{"formula": "a-InGaZnO₄ at a low density of 4.75 g/cm³", "case": "Zn atom (bonded to 4 O at 1.85 to 2.03 Å), defect-free, quenched sample 7", "xc": "r²SCAN with semicore states", "remark": "such values missed their lab check; a learned potential made the glass", "zinc-67 quadrupolar coupling C_Q [MHz]": -30.3}
{"formula": "a-In-Zn-O (cation ratio In:Zn = 1:3)", "case": "Zn atom (bonded to 4 O; 3.65 Å from the defect) at an O vacancy (charge +2; the missing O was bonded to 3 In and 1 Zn; nearest metals Zn at 1.7 Å, In at 2.6 Å, In at 2.7 Å, In at 2.8 Å and Zn at 3.2 Å)", "xc": "r2SCAN meta-GGA", "remark": "such values missed their lab check; a learned potential made the glass; includes a lasting rearrangement of the glass; the sign means little, as η is near 1", "zinc-67 quadrupolar coupling C_Q [MHz]": 15.4, "electric-field-gradient (EFG) asymmetry η": 0.98}
{"formula": "amorphous multicomponent oxide with In, Ga and Zn cations in a mole ratio of 1:1:4", "case": "Zn atom (bonded to 4 O; 3.84 Å from the defect) at an O vacancy holding one H (charge +1; as H on metal; the missing O was bonded to 1 In, 1 Ga and 1 Zn; nearest metals In at 1.8 Å, Zn at 2.5 Å, Ga at 2.6 Å, In at 3.2 Å and Zn at 3.4 Å)", "xc": "HSE06 on r²SCAN geometries", "remark": "such values missed their lab check; a learned potential made the glass", "zinc-67 quadrupolar coupling C_Q [MHz]": 12.3}
{"formula": "amorphous multicomponent oxide with In, Ga and Zn cations in a mole ratio of 5:1:6", "case": "Zn atom (bonded to 4 O; 3.81 Å from the defect) at an O vacancy (charge +2; the missing O was bonded to 4 In; nearest metals In at 1.7 Å, In at 2.1 Å, In at 2.3 Å, In at 2.5 Å and Zn at 3.2 Å)", "xc": "LAK on r²SCAN geometries", "remark": "such values missed their lab check; a learned potential made the glass; includes a lasting rearrangement of the glass", "zinc-67 quadrupolar coupling C_Q [MHz]": -31.6}
{"formula": "a-In-Zn-O (cation ratio In:Zn = 2:1)", "case": "Zn atom (bonded to 4 O; 3.46 Å from the defect) at an O vacancy holding two H (charge 0; as two H on metals; the missing O was bonded to 2 In and 2 Zn; nearest metals In at 2.1 Å, Zn at 2.2 Å, Zn at 2.3 Å, In at 2.3 Å and Zn at 3.3 Å)", "xc": "HSE06 on r²SCAN geometries", "remark": "such values missed their lab check; a learned potential made the glass", "zinc-67 quadrupolar coupling C_Q [MHz]": 38.8}
{"formula": "amorphous multicomponent oxide with In, Ga and Zn cations in a mole ratio of 2:1:2", "case": "Zn atom (bonded to 5 O; 3.52 Å from the defect) at interstitial H (charge +1; as a hydroxyl; nearest metals Zn at 2.4 Å, In at 2.5 Å, Ga at 2.5 Å, Ga at 2.5 Å and Zn at 2.6 Å)", "xc": "r2SCAN meta-GGA", "remark": "such values missed their lab check; a learned potential made the glass", "zinc-67 quadrupolar coupling C_Q [MHz]": -18.9, "electric-field-gradient (EFG) asymmetry η": 0.29}
{"formula": "a-In-Zn-O (cation ratio In:Zn = 1:1)", "case": "Zn atom (bonded to 4 O at 1.89 to 2.08 Å) (the lower in coupling of 2 such), defect-free, quenched sample 2", "xc": "r²SCAN with semicore states", "remark": "such values missed their lab check; a learned potential made the glass", "zinc-67 quadrupolar coupling C_Q [MHz]": -25.8}
{"formula": "amorphous multicomponent oxide with In, Ga and Zn cations in a mole ratio of 1:3:6", "case": "Zn atom (bonded to 3 O and 1 H; to 4 O without the defect; 2.20 Å from the defect) at an O vacancy holding two H (charge 0; as two H on metals; the missing O was bonded to 1 In, 1 Ga and 2 Zn; nearest metals Ga at 1.8 Å, Zn at 1.8 Å, Zn at 2.5 Å, In at 2.9 Å and Zn at 3.5 Å)", "xc": "LAK on r²SCAN geometries", "remark": "such values missed their lab check; a learned potential made the glass; includes a lasting rearrangement of the glass", "zinc-67 quadrupolar coupling C_Q [MHz]": 45.9}
{"formula": "amorphous multicomponent oxide with In, Ga and Zn cations in a mole ratio of 5:1:3", "case": "Zn atom (bonded to 4 O; 2.94 Å from the defect) at interstitial H (charge -1; as H on metal; nearest metals Zn at 1.6 Å, Zn at 1.7 Å, Zn at 2.9 Å, In at 2.9 Å and Ga at 3.0 Å)", "xc": "HSE06 on r²SCAN geometries", "remark": "such values missed their lab check; a learned potential made the glass; usually not the lowest form at this charge", "zinc-67 quadrupolar coupling C_Q [MHz]": -23.0}
{"formula": "amorphous In-Ga-Zn oxide (In:Ga:Zn = 4:2:3)", "case": "Zn atom (bonded to 4 O; 3.64 Å from the defect) at an O vacancy (charge 0; the missing O was bonded to 2 In and 2 Ga; nearest metals Ga at 1.5 Å, Ga at 1.9 Å, In at 2.4 Å, In at 2.5 Å and Zn at 3.5 Å)", "xc": "HSE06 on r²SCAN geometries", "remark": "such values missed their lab check; a learned potential made the glass; it may ionize in a larger cell", "zinc-67 quadrupolar coupling C_Q [MHz]": -24.9}